Computed values

When V2O5 (P4/nmm) is calculated with r2SCAN+rVV10, the electron self-trapping energy is 0.15 eV and the depth of the self-trapped electron's level is 0.62 eV.